DFT results

PBEsol+SOC gives the (10$\bar{1}$0) hexagonal WNi$_2$ surface in P6/mmm (3.5 Å film) a vacuum work function of 4.98 eV.
HSE06 hybrid DFT gives a neutral Cu vacancy in LaCu2O4 in I41/a (28-atom cell, from the pure elements) (remark: doubtful: it includes the strain energy of another functional's geometry) a defect formation energy of 3.25 eV.
DFT (PBEsol) predicts that tetragonal Ca$_2$Pt$_4$GaSi$_3$ in P$\bar{4}$m2 has a DOS near E$_F$ (about ±0.4 eV) of 0.496 states/eV per atom.
WC predicts that the (100) surface of Cu2InAlTe4 in I-42m (15.2 Å film) has an ionization energy of 4.29 eV.
DFT (PBEsol) gives Ta2VO6 in C2/m a calculated bandgap energy of 0.26 eV.
r2SCAN meta-GGA predicts that Sc substituting for Mg in Ca2MgCu4 in I4/mcm (1 in 4) has a substitution energy of -0.15 eV.
r2SCAN meta-GGA gives orthorhombic Ca$_4$Ir$_2$PdPtN$_4$ in Fmmm a DOS near E$_F$ (about ±0.4 eV) of 0.332 states/eV per atom and a mixing energy relative to Ca$_2$IrPtN$_2$ and Ca$_2$IrPdN$_2$ in the Pmmm structure of -1.605 meV/atom.
DFT (PBEsol) gives the (010) monoclinic Cd$_3$Zn$_2$Te$_5$ surface in Cm (4.5 Å film) an electron affinity (EA) of 3.25 eV.
PET-OMat-S (machine-learned potential) gives RuPt2Ni2Al5 in P4mm (remark: without LO-TO splitting) a highest Γ-point phonon frequency of 400 cm⁻¹.
r2SCAN meta-GGA gives the Sn$_{Ge}$ defect in orthorhombic La$_5$Rh$_2$Ge in Fmmm (1 in 4) a substitution energy of -0.05 eV.
MS0 predicts that the neutral V$_{Te}$ defect (next to 3 Hg and 1 Zn) in trigonal HgZn$_3$STe$_3$ in P3m1 (32-atom cell, from the pure elements) (remark: doubtful: it includes the strain energy of another functional's geometry) has a defect formation energy of 1.35 eV.
HSE06 hybrid DFT gives the (110) orthorhombic Co$_2$Pt$_2$Cu surface in Imm2 (8.5 Å film) a calculated bandgap energy of 0.00 eV.
HISS+SOC gives the (110) monoclinic RbAg$_3$Te$_2$ surface in C2/m (13.0 Å film) an electron affinity (EA) of 2.88 eV.
r2SCAN meta-GGA predicts that the (001) tetragonal CoPd$_2$ surface in I4/mmm (22.2 Å film) has a vacuum work function of 4.71 eV.
r2SCAN meta-GGA predicts that the neutral V$_{Cu}$ defect in rhombohedral CoNi$_2$CuAl$_4$ in R$\bar{3}$m (32-atom cell) has a DOS near E$_F$ (about ±0.4 eV) of 0.354 states/eV per atom.
r2SCAN meta-GGA predicts that Bi substituting for Sn in ScFe2SnO6 in R3 (1 in 4) (remark: doubtful) has a DOS near E$_F$ (about ±0.4 eV) of 0.338 states/eV per atom and a M$_{tot}$ per cell of 0.459 μB.
DFT (PBEsol) predicts that tetragonal WIr$_2$Ga in P4/mmm has a K$_0$ of 287 GPa.
HSE06 hybrid DFT gives hexagonal Ti$_4$GaC$_2$As in P$\bar{6}$m2 a calculated bandgap energy of 0.00 eV.
r2SCAN meta-GGA gives a neutral Zr vacancy (site 1 of 2) in Zr3Pd12In in P4/mmm (32-atom cell, from the pure elements) a defect formation energy of 4.55 eV.
r2SCAN meta-GGA predicts that the (110) tetragonal Ta$_2$MnFe surface in P4/mmm (6.4 Å film) has an average nearest-neighbor distance ⟨d$_{NN}$⟩ of 2.602 Å, a distance between the top and bottom atomic planes of the slab of 4.384 Å and a minimum distance between any two atoms of 2.519 Å.
r2SCAN meta-GGA gives monoclinic Pb$_4$TeSO$_{10}$ in Cm an average distance between S and its 4 nearest neighbours of 1.490 Å and an average distance between Te and its 4 nearest neighbours of 1.817 Å.
DFT (PBEsol) gives monoclinic CdSnGe$_2$O$_6$ in C2/c (remark: without LO-TO splitting) a highest Γ-point phonon frequency of 779 cm⁻¹.
DFT (PBEsol) predicts that the neutral V$_{Ni}$ defect (site 5 of 8) in orthorhombic FePtPd$_2$Ni$_{12}$ in Pmm2 (32-atom cell) has a DOS near E$_F$ (about ±0.4 eV) of 1.372 states/eV per atom, a spin polarisation of the electronic states near the Fermi level of -61.21 % and a maximum spin magnetic moment on a single atom of 2.890 μB.
HSE06 hybrid DFT predicts that the O$_{N}$ defect in rhombohedral YTaN$_2$ in R$\bar{3}$m (1 in 14) has a substitution energy of -1.45 eV.
r2SCAN meta-GGA predicts that Cl substituting for P (next to 6 Cr and 3 Nb) in NbCrP in P31m (1 in 9) has an a-axis lattice constant of 6.367 Å, a unit-cell edge length c of 3.452 Å, a ⟨d$_{NN}$⟩ (dopant site, 9-fold coordination) of 2.462 Å and an atomic volume change ΔΩ/Ω$_0$ of 1.485 %.
HSE06 hybrid DFT gives monoclinic Cd$_4$S$_3$Se in Cm a calculated bandgap energy of 1.71 eV.
r2SCAN meta-GGA gives the neutral V$_{Hf}$ defect (20-fold site) in monoclinic Hf$_3$Pd$_2$Al$_7$ in C2/m (36-atom cell) a DOS near E$_F$ (about ±0.4 eV) of 0.357 states/eV per atom.
HSE06 hybrid DFT predicts that the (100) tetragonal HfNb$_4$N$_5$ surface in I4/m (3.5 Å film) has a vacuum work function of 3.42 eV.
HSE06 hybrid DFT predicts that the (001) cubic EuPtGe surface in P2$_1$3 (6.5 Å film) has a net spin moment of 2.41 μB/atom.
PBEsol+SOC predicts that the (001) orthorhombic LiCeSn$_2$ surface in Cmcm (6.8 Å film) has a surface energy σ of 0.79 J m-2.
PET-OMAD-S (machine-learned potential) predicts that monoclinic Cd$_4$HgS$_2$Se$_3$ in Cm has a formation energy per atom of -0.51 eV atom⁻¹.
PET-MAD-S 1.6 (machine-learned potential) predicts that the Ti$_{Zr}$ defect in orthorhombic ZrInSb$_2$ in Amm2 (1 in 6) has a substitution energy of 1.09 eV.